First-principles data

TiZr4Hf3N8 (R-3m), O substituting for N (next to 3 Hf and 3 Zr), 1 out of 16 by r2SCAN meta-GGA → substitution energy E_sub -1.2 eV
Au2Ba5O8 (I4/mmm), Zn substituting for Au, 1 out of 4 by PBEsol+D3(BJ) (remark: doubtful: it includes the strain energy of another functional's geometry) → substitution energy E_sub -0.8 eV
Ni3CoVSi7 (Amm2), Sb substituting for Si (site 3 of 5), 1 out of 14 by r2SCAN+SOC → substitution energy E_sub 1.9 eV
Zn3STe2 (C222), Ag substituting for Zn (next to 4 Te), 1 out of 12 by GGA-PBEsol → substitution energy E_sub 1.0 eV
Bi2ZnCaBa (Cmc2_1), Sn substituting for Bi (8-fold site), 1 out of 12 by SG4 → substitution energy E_sub 0.6 eV
Hf3Ge2 (P4/mbm), Ti substituting for Ge, 1 in 12 by SevenNet-0 (machine-learned potential) → substitution energy E_sub 2.2 eV
C15 NbCo2 (Fd-3m), Si substituting for Co, 1 in 16 by HSE06 hybrid DFT → substitution energy E_sub -3.3 eV
Cu2SO5 (C2/m), P substituting for O (site 3 of 4), 1 in 20 by SOGGA (remark: doubtful: it includes the strain energy of another functional's geometry) → substitution energy E_sub 2.2 eV